1. decomposition of adsorbed CHCHCCH to adsorbed CHCHC and adsorbed CH on the Rh(211) surface: harmonic transition-state theory on rev-vdW-DF2 (remark: this method missed its lab check on barriers) decadic logarithm of the forward rate coefficient in s⁻¹ at 200 °C 6.2, decadic logarithm of the forward rate coefficient in s⁻¹ at 300 °C 7.3, decadic logarithm of the forward rate coefficient in s⁻¹ at 400 °C 8.2, lg(k_rev/s⁻¹) at 300 °C, site-normalised, unit coverages 1.8
2. intermediate of the gas-phase reaction Al(CH3CH(CH3)O)(CH3)2 + Si(NH2)4 → Al(CH3)2(NH2) + Si(NH2)3(OCH(CH3)2), singlet, with both the old and the new bonds; second reactant: a molecular model of an amino group; surface modeled: silicon nitride: r2SCAN-D4//ωB97X-D3(BJ) (remark: not checked against measurements) relative enthalpy at 298 K (vs. separated reactants) -85.6 kJ/mol
3. Al(CH3)2Cl* + TiF4* → Al(CH3)2ClF* + TiF3* on Al3Ti(110) (Al termination): optB88-vdW//rev-vdW-DF2 (remark: this method puts whole depositions too far uphill; an adsorbate has partly split) ΔEr (each adsorbed species calculated separately) 0.14 eV
4. free-standing (110) slab of polar orthorhombic (Pca21) HfO2 with 8 cation layers, polar axis [001], NH3-covered surfaces (1 NH3/36 Å² each): r2SCAN+rVV10 (remark: not checked against measurements) mean NH2–cation bond distance for surface NH2 with 1 cation neighbour 2.09 Å, average q_Bader of surface NH2 bound to 1 cation -0.62 e, mean cation–OH bond distance for 2-fold coordinated OH at the surface 2.18 Å, average Bader charge of surface OH bonded to 2 cations -0.71 e
5. the reaction MoOCl4* → MoCl4* + O* on Mo(110) precovered with 5.3 NH per nm², 1.12 nm² cell: harmonic transition-state theory on optB88-vdW//rev-vdW-DF2 (remark: the same calculation in rev-vdW-DF2 missed its lab check on clean surfaces' barriers; the layer rearranges into a higher form than its reference, and a lower one may exist; may be too fast, as any rise to the separated fragments isn't counted) log10 of the reactive sticking coefficient at 300 °C, neglecting site blocking by the layer 0.0
6. MeOH adsorbed on bare amorphous InGaZnO4, non-dissociative adsorption, θ = 0.86 nm⁻²: rev-vdW-DF2//r2SCAN+rVV10 (remark: not checked against measurements; one small patch, and a learned potential made the glass) ΔE_ads (negative means binding) -1.40 eV
7. acetylacetone (enol) adsorbed on diamond(100)-(2×1), with one H on each dimer atom, coverage 0.99 per nm², intact: HSE06-D3//r2SCAN+rVV10 (remark: not checked against measurements) ΔE_ads (negative means binding) -0.50 eV
8. otherwise H-covered Si(001)-2×1 with unrebonded SB steps, reaction SiCl2(g) → SiCl2* (addition to dangling bonds; the Si atom bridges the two sites) at two neighbouring atoms of a step's edge (bare Si and bare Si), 4.73 nm² cell: r2SCAN+rVV10 zero-point energy correction to the reaction energy from the separated reactants to the product 0.07 eV
9. Σ5 (210)[001] symmetric tilt grain boundary in rock-salt ZrN: RPBE (remark: not checked against measurements) GB energy 1.595 J/m²
10. surface dissociation step SiCl3N(CH3)2* + * → SiCl2N(CH3)2* + Cl* on Co/Si-terminated CoSi(100): harmonic transition-state theory on RPBE//rev-vdW-DF2 (remark: DFT didn't follow the whole path) lg(k_rev/s⁻¹) at 300 °C, site-normalised, unit coverages -1.7, log10 γ at 300 °C, γ = reaction probability per gas-surface collision -14.5
11. Mn substituting for Al at the Σ3 (111)[1-10] symmetric tilt grain boundary in CsCl-type RuAl, one solute atom per 0.62 nm²: RPBE (remark: not checked against measurements; the fracture surfaces are metastable) Rice-Wang change in work of separation per solute atom, solute at its most stable site on either fracture surface (negative if embrittling) -0.06 eV
12. an isolated pair of neutral Ar and Hf atoms, lowest electronic state found, relative to the separate atoms: scalar-relativistic MP2 (remark: not checked against measurements) interatomic potential at 0.45 Å 2439.9 eV, interatomic potential at 0.5 Å 1741.7 eV, interatomic potential at 0.6 Å 950.7 eV, interatomic potential at 0.7 Å 561.9 eV, interatomic potential at 0.8 Å 344.2 eV, interatomic potential at 0.9 Å 214.4 eV
13. elementary step SiHI2* → SiI2* + H* on the Ru/Si-terminated (110) surface of RuSi in the CsCl structure type: optB88-vdW//rev-vdW-DF2 (remark: the same calculation in rev-vdW-DF2 missed its lab check) activation energy from the adsorbed reactant 0.80 eV
14. first intermediate in the aqueous cleavage of the Si-O bond of SiF3-OB(OH)2 (a cluster model of borosilicate glass) by HF with H3O⁺, 3 further explicit waters, etchant at 1 mol/L, its parts already together, associative path; at this point: adduct: ωB97M-V/SMD//B3LYP-D4 Si–O(leaving group) Wiberg bond index 0.65, net atomic charge of the silicon centre from intrinsic atomic orbitals 2.07 e, IAO charge on the leaving O -0.86 e
15. atomic Ru adsorbed on Ru(0001) precovered with 1.9 C6H6 per nm², 1.59 nm² surface supercell: optB88-vdW//rev-vdW-DF2 (remark: the same calculation in rev-vdW-DF2 missed its lab check on clean surfaces) E_f vs. bulk Ru 1.61 eV
16. CF2 on OH-terminated 4H-SiC(0001), all top-layer Si dangling bonds capped by OH, non-dissociative adsorption, θ = 1.02 nm⁻²: RPBE-D3//r2SCAN+rVV10 (remark: not checked against measurements; an idealized termination; at best metastable, as a reacted form is lower in r2SCAN+rVV10) ΔE_ads (negative means binding) -0.17 eV
17. the gas-phase reaction SiI3N(C(CH3)(NCH(CH3)2))(CH(CH3)2) → SiI3N(C(CH3)(NCH(CH3)2))(CHCH3) + CH3: r2SCAN+rVV10//PBE0-D3(BJ) (remark: not checked against measurements) ΔH_rxn at 298 K 283.8 kJ/mol
18. H in the Σ = 5 (210) symmetric tilt boundary of fcc Ir, tilt axis [001], interstitial dopant, areal concentration 3.03×10¹⁸ m⁻²: r²SCAN closest H-Ir approach 1.81 Å, hydrogen solute charge by Bader partitioning -0.03 e, segregation-induced normal expansion of the grain boundary, relative to the undecorated boundary 0.04 Å
19. Si dangling bond (backed by two Si and one O) with added OH near the interface of La-doped HfO2/SiO2 on Si(001), in the silicon layer, 0.4 Å away from interface 4 with SiO2, bottom (001) face: r²SCAN (remark: one site in one model; shallow levels aren't counted; a lower structure may be missing) thermodynamically stable charge state across the entire band gap of Si 0.00 e
20. amorphous multicomponent oxide with In, Ga and Zn cations in a mole ratio of 3:1:2, Zn atom (neighbours O at 1.95, 1.96, 2.00 and 2.08 Å; nearest metal Zn at 2.97 Å; 2.32 Å from the defect) at interstitial H (charge +1; as a hydroxyl; nearest metals Zn at 2.3 Å, Zn at 2.3 Å, In at 2.6 Å, In at 2.9 Å and In at 3.0 Å): r²SCAN (remark: not checked against measurements; a learned potential made the glass; without the cell's charged background, about 0.2 eV higher per unit of positive charge; with the core hole its sign may differ) initial-state Zn 1s binding energy relative to the average for zinc in the defect-free film 0.45 eV, ΔEB(Zn 1s, initial state) with respect to the same site in the defect-free cell 0.43 eV
21. the reaction Ni(NO)* → Ni* + NO* on Si-terminated NiSi2(111): harmonic transition-state theory on rev-vdW-DF2 (remark: this method missed its lab check on barriers) decadic logarithm of the forward rate coefficient in s⁻¹ at 200 °C 6.1, decadic logarithm of the forward rate coefficient in s⁻¹ at 300 °C 7.0, decadic logarithm of the forward rate coefficient in s⁻¹ at 400 °C 7.6
22. a-SiBCN (8 at.% H, Si28B24N54C8H10 supercell), reaction Si-N + H2O → Si-OH + H-N of one molecule with one Si-N bond, for one 1.86 Å bond between the attacked Si (bound to 3 N, 1 C) and the leaving N (bound to 3 Si, at 107° and 119° to the bond), selected for a low-energy transition state: r2SCAN+rVV10 (remark: this method missed its lab check on reaction energies; the glass is a bond-switching model; this glass's gap and easiest reactions may be those of defects) ΔE_rxn (vs. free molecule + empty glass, negative = favourable) -1.86 eV
23. gaseous BS, name: boron monosulfide: r2SCAN-D4//ωB97X-D3(BJ) (remark: not checked against measurements) ionization energy without geometry relaxation 11.32 eV, IP_ad 11.13 eV, EA_vert 1.92 eV, vertical photodetachment energy of the anion 2.13 eV
24. alpha-quartz SiO2 (P3221), C on O's site next to C on Si's site, charge -1, spin 1/2, about C1 symmetry, nucleus: O with 1 C at 1.41 Å and 1 Si at 1.62 Å, 2.45 Å from the atom with the most spin: DD-PBE0 on HSE06 geometries (remark: this charge is never the stable one) isotropic hyperfine interaction with the oxygen-17 nucleus -24.1 MHz, ¹⁷O dipolar hyperfine coupling T (A∥ = a_iso + 2T) -3.79 MHz, eQV_zz/h at the ¹⁷O nucleus -10.1 MHz, net unpaired spin inside the atomic Voronoi polyhedron 0.024 electrons
25. a shorted capacitor of polar (Pca21) Hf0.5Zr0.5O2 (001) between C-ended TaC(111) electrodes, 8 cation planes thick, ordered alloy, rock-salt TaC strained to fit the film, single domain, polarization counted from cubic fluorite, planes counted from the interface that the polarization points away from: r2SCAN+rVV10 (remark: not checked against measurements; an electrode reconstructed; an interface reacted) electronic density of states D(EF) in cation layer 7 0.0027 per eV per cation, electronic density of states D(EF) in cation layer 8 0.034 per eV per cation
26. the reaction SiF2N(CH3)2* → N(CH3)2* + SiF2* on Si-terminated NbSi2(10-12): optB88-vdW//rev-vdW-DF2 (remark: the same calculation in rev-vdW-DF2 missed its lab check) activation energy from the adsorbed reactant 0.99 eV
27. Mo in place of one Si atom 2.7 Å below the Si-terminated hexagonal MoSi2(10-11) surface: rev-vdW-DF2 Mo height above the topmost atoms of the clean surface -2.64 Å, off-site relaxation distance of molybdenum 0.13 Å, Mo–Mo separation to the closest molybdenum atom 2.56 Å, closest molybdenum–silicon contact distance 2.67 Å, Bader charge of the molybdenum atom 0.27 e, maximum host-atom displacement Δr_max 0.20 Å
28. MgSiO3 (amorphous), reaction Si-O + HF → Si-F + H-O of one molecule with one Si-O bond, at one 1.64 Å bond chosen for a low-energy saddle point, where the Si under attack has 4 O neighbours and the leaving O has 1 Si and 2 Mg, its other bonds lying at 125° and 141° to this one: r2SCAN+rVV10 (remark: this method missed its lab check on reaction energies; a learned potential made the glass; other bonds change too; the search is unsure in glasses with a metal; the molecule splits at another bond first) reaction free energy (25 °C, 1 bar of each gas) -0.56 eV, reaction free energy (400 °C, 1 bar of each gas) 0.01 eV, reaction free energy (900 °C, 1 bar of each gas) 0.75 eV
29. an isolated pair of neutral Si and I atoms, lowest electronic state found, classical scattering by the repulsive part of the potential, by centre-of-mass energy: scalar-relativistic PBE0 (remark: not checked against measurements) diffusion cross-section Q⁽¹⁾ at E = 100 eV 4.38 Å², diffusion cross-section Q⁽¹⁾ at E = 300 eV 2.52 Å², diffusion cross-section Q⁽¹⁾ at E = 1000 eV 1.28 Å², diffusion cross-section Q⁽¹⁾ at E = 3000 eV 0.603 Å²
30. reaction BCl(NH2)(g) → B(NH2)(g) + Cl(g): CCSD(T)//ωB97X-D3(BJ) (remark: not checked against measurements) 0 K bond dissociation energy 3.60 eV
31. SiH3SiHSiH3* dissociation into SiH3SiH* and SiH3* on the Ni/Si-terminated NiSi(111) surface: harmonic transition-state theory on rev-vdW-DF2 (remark: this method missed its lab check on barriers; an earlier saddle may be higher) decadic logarithm of the forward rate coefficient in s⁻¹ at 200 °C 7.6, decadic logarithm of the forward rate coefficient in s⁻¹ at 300 °C 8.5, decadic logarithm of the forward rate coefficient in s⁻¹ at 400 °C 9.1, lg(k_rev/s⁻¹) at 300 °C, site-normalised, unit coverages 3.7
32. β-Ga2O3 (C2/m), Si on Ga's site next to a vacancy of Ga, charge -1, spin 1/2, on the Ga site with 4 O at a mean 1.84 Å and the Ga site with 4 O at a mean 1.84 Å, about Cs symmetry, nucleus: O with 4 Ga at 1.87 to 2.12 Å, 2.56 Å from the atom with the most spin, mean of 2 alike: HSE06 (remark: this charge is never the stable one) isotropic hyperfine interaction with the oxygen-17 nucleus -7.11 MHz, ¹⁷O dipolar hyperfine coupling T (A∥ = a_iso + 2T) -7.46 MHz, eQV_zz/h at the ¹⁷O nucleus -2.30 MHz, EFG asymmetry parameter η 0.17, net unpaired spin inside the atomic Voronoi polyhedron 0.039 electrons, Ns↑ − Ns↓ in the atom's PAW sphere 0.001 electrons